DD-RSH-CAM predicts that a Co-for-Zn substitution (Co_{Zn}) in MgZn3Se4 [P-43m, no. 215] (chemically ordered alloy) has a d_min(Co–Se), q = 0 of 2.50 Å and a Co displacement from the ideal lattice site, charge state 0 of 0.00 Å.